Calculated properties

According to GGA-PBEsol, a (11-20) film of Pt₂Ag (about 12 Å thick ({110} on the underlying cubic axes)) has a work function of 5.0 eV.
At the GGA-PBEsol level, the (100) surface of FeRhCo2 (I-4m2) (3.6 Å film) shows a work function of 4.7 eV.
According to PBEsol+SOC, the CaMnAsH (100) surface (P4/nmm, tetragonal) (3.8 Å film) has a work function of 3.6 eV.
According to GGA-PBEsol, the HfTiSi (101̄0) surface (P6̄2m, hexagonal) (6.0 Å film) has a work function of 4.0 eV.
According to GGA-PBEsol, the Pt₂CuZn (100) surface (I4/mmm, tetragonal) (9.9 Å film) has a work function of 5.1 eV.
According to WC, Se-site I (next to 1 Rh and 2 Sb) in a sheet of RhSbSe₄ (1 in 24) has a work function of 4.9 eV.
At the HSE level, the (101) surface of V5Pt4Ni (P4/mmm) (10.5 Å film) shows a work function of 4.4 eV.
According to HSE, the Ta₂Mo (100) surface (C2/m, monoclinic) (16.0 Å film) has a work function of 3.9 eV.
At the GGA-PBEsol level, the MgNb₂S₄ (001) surface (Pnnm, orthorhombic) (6.7 Å film) shows a work function of 4.1 eV.
According to mBEEF, Te-site Br in a sheet of TaWS₃Te (1 in 6) (remark: doubtful) has a work function of 6.0 eV.
At the GGA-PBEsol level, the PuSb₂ (110) surface (Cmce, orthorhombic) (8.6 Å film) shows a work function of 3.8 eV.
At the r²SCAN level, the (010) surface of SrLaO4 (Cm) (6.1 Å film) shows a work function of 4.4 eV.
At the HSE level, the PdNiIn₃ (112̄0) surface (P3̄m1, trigonal) (6.7 Å film) shows a work function of 4.3 eV.
According to r²SCAN, the YNi₂Cu (112̄0) surface (R3̄m, rhombohedral) (4.0 Å film) has a work function of 4.2 eV.
According to HISS, the (010) surface of Pd5Sn2 (Ibam) (12.5 Å film) has a work function of 4.4 eV.
According to HISS, the Co₃Cu (112̄0) surface (R3̄m, rhombohedral) (3.7 Å film) (remark: doubtful: the cells may be in different spin or electronic states, so their differences needn't come from the stated change) has a work function of 4.0 eV.
According to r²SCAN, the Y₂CuGa (110) surface (P4/mmm, tetragonal) (9.7 Å film) has a work function of 3.5 eV.
According to GGA-PBEsol, the Cu₄Zn₃Al₂ (101̄0) surface (P3̄m1, trigonal) (10.8 Å film) has a work function of 4.5 eV.
According to vdW-DF-C09, the Sc₄CNO₂ (100) surface (I4/mmm, tetragonal) (4.5 Å film) has a work function of 1.8 eV.
At the HSE level, the CaAu₃Sn₃ (010) surface (P2₁/m, monoclinic) (7.0 Å film) shows a work function of 4.1 eV.
According to r²SCAN, a (100) film of Zr₂AlSi₂ (about 8 Å thick (on the ordered crystal's own axes), with Ga for the outermost Al) has a work function of 4.1 eV.
According to HSE, a (010) film of IrCo (about 8 Å thick ({0001} on the underlying hexagonal axes)) (remark: doubtful) has a work function of 5.1 eV.
According to r2SCAN+D3(BJ), a sheet of Nb₃Se₂ (I4/mmm, tetragonal) (3 layers) (remark: doubtful) has a work function of 4.0 eV.
At the GGA-PBEsol level, the TaNb₃Mo (100) surface (P1̄, triclinic) (10.3 Å film) shows a work function of 3.8 eV.
At the TM level, the NbIr₈ (100) surface (I4/mmm, tetragonal) (8.2 Å film) shows a work function of 4.8 eV.
According to MS-PBEl, the (0001) surface of Co2Se3 (R-3c) (5.2 Å film) (remark: doubtful) has a work function of 5.4 eV.
At the HSEsol level, the ScMnRuSi₂ (100) surface (I4̄m2, tetragonal) (3.9 Å film) shows a work function of 4.1 eV.
According to DFT-LDA, a sheet of VSe₅ (Cmcm, orthorhombic) (2 layers) has a work function of 4.6 eV.
At the optPBE-vdW level, the Hf₄AuSnN₂ (112̄0) surface (P6̄m2, hexagonal) (8.1 Å film) shows a work function of 3.9 eV.
According to r²SCAN, a (0001) film of Ca2Mg4Zn (about 15 Å thick (on the ordered crystal's own axes), with Cd for the outermost Mg) has a work function of 4.1 eV.
At the r²SCAN level, the neutral Hf vacancy in a sheet of Hf₂ZrTiTe₈ (36-atom cell) shows a work function of 5.4 eV.
According to HSE, the Fe₃Al₂Si (101̄0) surface (P6₃/mmc, hexagonal) (8.3 Å film) has a work function of 4.4 eV.